DFT results

Formula & Symmetry & Case & experimental value & Functional & Remark & Result \\
\hline
ordered Mg0.5Zn0.5O & Pmma & -1% biaxial strain in the (100) plane & - & MACE-MPA-0+D3(BJ) (machine-learned potential) & - & strain energy 1.948 meV atom⁻¹; average in-plane normal stress (+ tensile, − compressive) -2.863 GPa \\
ordered Na0.5Li0.5C & Imm2 & - & - & PW91 & - & directionally averaged hole effective mass (harmonic mean) 2.101 m_0 \\
PbCdSnTe4 & R3m & - & - & rev-vdW-DF2 & - & density of states within about 0.2 eV of the Fermi energy 0.599 states/eV per atom \\
NaH2N & I-4 & at 2 GPa & - & r²SCAN & - & calculated bandgap 2.69 eV \\
alpha-cristobalite SiO2 & P41212 & +2.4% uniaxial strain along [100] & SiO2 (amorphous): electron mass 0.5 m_e (film, tunnelling effective mass, thermally grown thin oxide, Fowler-Nordheim tunnelling) & PBEsol+D3(BJ) & - & electron band mass 0.55 m_0 \\
PtHg2 & P4/mmm & +3% uniaxial strain along [110], other dimensions held & - & r²SCAN & - & density of states within about 0.2 eV of the Fermi energy 0.319 states/eV per atom; average electron speed at the Fermi level 9.706 10⁵ m/s; uniaxial stress (+ tensile, − compressive) 2.799 GPa \\
Ga2ScBN4 & P3m1 & on the lattice of Ga2AlBN4 & - & rev-vdW-DF2 & - & electron band mass 0.58 m_0 \\
CrZrHfN3 & P3m1 & - & - & PET-OMat-S (machine-learned potential) & - & formation enthalpy -1.35 eV/atom \\
Mn3CuAu2Sn2 & Amm2 & +2% uniaxial strain along [100] & - & PBE & - & mean atomic volume 17.1 Å^3/atom \\
ordered W0.25Mo0.75N & C2/m & - & - & PET-MAD-S 1.6 (machine-learned potential) & - & incompressibility 306 GPa \\
Na2TaNbO6 & P4/mmm & - & - & RPBE & - & mean atomic volume 12.8 Å^3/atom \\
Mg2CdZnS4 & I-42m & -2.4% biaxial strain in the (001) plane & - & PBE & - & strain energy 5.346 meV atom⁻¹; average in-plane normal stress (+ tensile, − compressive) -1.532 GPa \\
Ti4CN3 & Pm-3m & at 10 GPa & - & r²SCAN & - & density of states within about 0.2 eV of the Fermi energy 0.351 states/eV per atom \\
CdAl2Se2Te2 & C2 & +3% biaxial strain in the (001) plane & - & PBEsol & - & electron band mass 0.17 m_0 \\
In7NP6 & Imm2 & - & - & PET-MAD-S 1.6+D3(BJ) (machine-learned potential) & - & formation enthalpy -0.28 eV/atom \\
Ti3Fe5 & Im-3m & - & - & PBEsol & - & density of states within about 0.2 eV of the Fermi energy 0.669 states/eV per atom; spin polarisation of the electronic states near the Fermi level 38.90 %; largest atomic spin magnetic moment 2.390 Bohr magnetons \\
Cd2SeTe & R3m & - & - & vdW-DF2 & without LO-TO splitting & highest optical phonon frequency at Γ 155 cm-1 \\
Au2AgPd & P-6m2 & - & - & SevenNet-l3i5 (machine-learned potential) & - & mean atomic volume 17.4 Å^3/atom \\
BaCaHf2O6 & Pmm2 & - & - & SevenNet-l3i5 (machine-learned potential) & - & mean atomic volume 14.4 Å^3/atom \\
In4BAs2Sb3 & Cm & - & - & PET-OMat-S+D3(BJ) (machine-learned potential) & - & mean atomic volume 28.4 Å^3/atom \\
Cs2NaInF6 & Fm-3m & - & - & PBE0@PBE & - & calculated bandgap 8.29 eV \\
ordered GaAs0.875P0.125 & P3m1 & -2.4% biaxial strain in the (0001) plane, other dimensions held & - & PBEsol & without LO-TO splitting & highest optical phonon frequency at Γ 374 cm-1 \\
MoS2 & - & sheet, -0.5% uniaxial strain along a shortest lattice vector & - & PBE0@PBE & - & calculated minimum direct band gap 2.860 eV \\
Mo3TiN4 & R-3m & - & - & optB88-vdW & - & density of states within about 0.2 eV of the Fermi energy 0.557 states/eV per atom \\